Calculated properties

We ran r2SCAN ΔSCF on r2SCAN+rVV10 geometries on an N atom (in C6H18N3Sn; bonded to 2 C and Sn, and to Ru of the surface) of reacted Sn(NMe2)4 (split into C6H18N3Sn (on Ru) and C2H6N (on Ru)) on (2×2)-O_hcp/Ru(0001) at θ_O = 0.25 (coverage 0.99 × 10¹⁴ cm⁻²) (remark: not checked against measurements; other products may be lower) and found that its ΔBE(N 1s) relative to N bound to 2 C and Sn in TDMASn vapor after adding the pre-adsorption work function φ is -0.16 eV, its initial-state N 1s binding-energy shift vs. N bound to 2 C and Sn in Sn(NMe2)4(g), with the adsorbate-free surface's work function added is 2.30 eV and its final-state (screening) part of the N 1s shift (relative to N bonded to 2 C and Sn in gaseous Sn(NMe2)4, after adding the adsorbate-free surface's work function) is -2.46 eV.
We ran PBEsol ΔSCF on r2SCAN+rVV10 geometries on a Si atom (in C2H7OSi; bonded to O and 2 C, and to O of the surface) of the adsorbed product of the step O-SiMe2(NMe2)* + H2O → O-SiMe2(OH)* + HNMe2 (earlier: SiMe2(NMe2)2 binds at O-H and loses NMe2 as HNMe2) on hydroxylated α-Al2O3(0001), with 15.3 bridging OH per nm² (coverage 0.73 per nm²) (remark: not checked against measurements; the product may have lower forms) and found that its silicon 2p3/2 binding energy minus that of silicon bonded to 2 nitrogen and 2 carbon atoms in gaseous SiMe2(NMe2)2 is -0.54 eV.
When the silicon monovacancy on the mixed scandium–silicon termination of CrB-type ScSi(010) (non-reconstructed surface, lowest-γ termination) is calculated with RPBE (remark: not checked against measurements; uses lower magnetic states in which it wasn't relaxed), the E_form^eff (T = 300 °C, vs. bulk crystal at exact stoichiometry) is 1.73 eV.
We ran r2SCAN+rVV10 on Gd/Ta co-substituted anatase TiO₂ with 1 Gd and 1 Ta on the Ti sublattice per 8 f.u. (most stable of the configurations tested, unstressed, P1 space group, axes in the ideal anatase setting with a ≤ b) (remark: not checked against measurements; includes local shifts around the defects) and found that its average Ti polar off-centering along a is 0.011 angstrom, its b component of the average Ti polar displacement is 0.018 angstrom and its avg. Ti polar shift ∥ c is 0.065 angstrom.